First-principles data

Within r²SCAN+U, CaVO2 [I41/amd] is found to have a formation energy from the elements of -2.67 eV/atom. Within r²SCAN+rVV10, orthorhombic Cd₂Si₂SbAs₃ [P222₁] is found to have a volume of 25.1 Å3/atom. Ba4PdSe3 [P-6m2] was studied in r²SCAN+rVV10, where its computed VBM–CBM gap equals 0.95 eV. Within r²SCAN, monoclinic V₆Lu₉C₁₄ [C2/m] is found to have a crystal density of 9.44 g/cm3, a decomposition energy (negative if stable) of 10 meV atom⁻¹, a cohesive energy per atom of 6.55 eV/atom and a total DOS at the Fermi energy of 0.33 per eV per atom.